formula & space group & theory & remark & energy of mixing from Cs2PdI2Br4 and Na2PdI2Br4 in the I4/mmm structure [meV/atom] \\
\hline
PdNaCsI$_{2}$Br$_{4}$ & I$\bar{4}$m2 & PET-MAD-S 1.6 (machine-learned potential) & doubtful: the cell and its end members may not have kept one structure & 9.676 \\